PBE0-D3(BJ)/SMD//B3LYP-D4 with no outer waters predicts that the aqueous 1:1 reaction between [Si(C2O4)(OH)4]²⁻ and neutral C2H2O4 yielding [Si(C2O4)2(OH)2]²⁻ with loss of 2 H2O (ligand, in any protonation state: oxalate) (remark: not checked against measurements, and ωB97M-V/SMD's mean absolute error on binding constants is 8.1 log units) has a log10(Keq) at T = 25 °C of 19.2.